{"formula": "SrNiZr7O16", "sg": "P1", "xc": "r²SCAN0", "average volume per atom [A^3/atom]": 12.5}